compound & system & method & remark & orders of magnitude by which uptake on W(110) is faster than on Si3N4 at 250 °C & orders of magnitude by which uptake on W(110) is faster than on Si3N4 at 400 °C \\
\hline
bare W(110) versus amorphous Si3N4 with surface densities of 4.3 nm⁻² NH2 and 4.3 nm⁻² NH & initial uptake of MoF6 after the inhibitor bis(dimethylamino)dimethylsilane (100 Pa; a full layer wherever it stays), precursor at 10 Pa & transition-state theory on r2SCAN+rVV10 (no better than guessing on published processes) & this method missed its lab check on sticking probabilities; first steps on ideal surfaces, not a film's selectivity; one patch of a glass that a learned potential made; the slab has a lower form; this approach missed its lab check on selectivity; uptake on W(110) may be too high & 0.2 & 1.0 \\